Within rVV10, SrPbZn₂O₂S₂ [P3m1] is found to have a shear modulus (Hill average) of 28.78 GPa, a Young's modulus (Hill average) of 75.63 GPa, an elastic constant C11 of 110.8 GPa, an elastic constant C12 of 51.75 GPa and an elastic constant C13 of 47.70 GPa.